1. BaInAlTe4 (space group P4/nbm): hybrid DFT (HSE06) calculated band gap 1.7 eV